DFT results

compound & symmetry & system & theory & cell parameter a [Å] & unit cell dimension b [Å] & lattice constant c [Å] & doped-site bond distance d$_{avg}$, averaged over the 2 nearest neighbours [Å] & per-atom volume change ΔV/V$_0$ [%] \\
\hline
Al$_3$B$_5$N$_8$ & Cm, No. 8 & carbon substituting for nitrogen (site 4 of 6), on 1 of 16 sublattice sites & PBEsol & 9.758 & 5.470 & 4.869 & 1.585 & 0.887 \\